Simulation summary

Si$_{3}$N$_{4}$(0001) (β phase, NH$_{2}$: 6.0 nm⁻², NH: 6.0 nm⁻²), O atom (bonded to C and Ti; accepting an H bond from N; one of 4 alike) of intact adsorbed Ti(OMe)4, surface coverage 0.67 nm⁻²; r²SCAN+rVV10; bonded O–C distance 1.41 Å; bonded O–Ti distance 1.87 Å; H···acceptor distance of the hydrogen bond accepted from N 2.01 Å; height h above the top non-H atom of the adsorbate-free slab 1.6 Å
hydroxylated β-Ga$_{2}$O$_{3}$(010) at a terminal OH coverage of 5.8 nm⁻² and a bridging OH coverage of 5.8 nm⁻², O atom (in C4H10AlO; bonded to C and Al, and to Ga of the surface; accepting an H bond from O) of the adsorbed product of the step O-H* + AlMe2(OiPr) → O-AlMe(OiPr)* + CH4, surface coverage 0.73 nm⁻²; r²SCAN+rVV10 (remark: the product may have lower forms); bonded O–C distance 1.46 Å; bonded O–Al distance 1.88 Å; bond length between adsorbate O and surface Ga 2.14 Å; H···acceptor distance of the hydrogen bond accepted from O 2.18 Å; height h above the top non-H atom of the adsorbate-free slab -0.2 Å